DFT results

We ran transition-state theory on rev-vdW-DF2//r2SCAN+rVV10 on the reaction O-H* + Hf(MeCp)2Me(OMe) → O-Hf(MeCp)2Me* + MeOH (Hf(MeCp)2Me(OMe) = methoxo(methyl)bis(methylcyclopentadienyl)hafnium) at a full inhibitor layer of ethanol (bound by EtOH + OH* → C2H5O* + H2O; 5.9 per nm²) on amorphous HfO2 with 6.7 OH per nm² (1.19 nm² cell, gas at 10 Pa) (remark: not checked against measurements; a surface atom is drawn up, over an unknown barrier; an unconfirmed saddle; one patch of a glass that a learned potential made; the separated products may be too high; with estimated vibrations) and found that its common logarithm of the net per-site reaction rate in s⁻¹ at 150 °C, competition from other reactions ignored is -29.8, its common logarithm of the net per-site reaction rate in s⁻¹ at 250 °C, competition from other reactions ignored is -24.8 and its common logarithm of the net per-site reaction rate in s⁻¹ at 350 °C, competition from other reactions ignored is -21.5.
When the reaction O-H* + Ru(EtCp)2 → O-Ru(EtCp)* + EtCpH (Ru(EtCp)2 = bis(ethylcyclopentadienyl)ruthenium) at a full inhibitor layer of (dimethylamino)dimethyl(octyl)silane (bound by SiMe2(nOct)(NMe2) + H* → SiC10H23* + C2H7N; 2.8 per nm²), less one molecule per cell, on a-SiO₂ slab with 4.1 surface OH per nm² (slab cell with a surface area of 1.45 nm²) is calculated with r2SCAN+rVV10 (remark: an unconfirmed saddle; one patch of a glass that a learned potential made; the reference layer relaxed to a lower form; the slab has a lower form), the transition-state H–C distance (reacting atoms) is 1.10 Å, the transition-state Ru–O distance (reacting atoms) is 2.85 Å, the transition-state O–H distance (reacting atoms) is 2.03 Å, the smallest of 5 reacting Ru–C interatomic distances at the saddle point is 2.17 Å and the largest of 5 reacting Ru–C interatomic distances at the saddle point is 2.44 Å.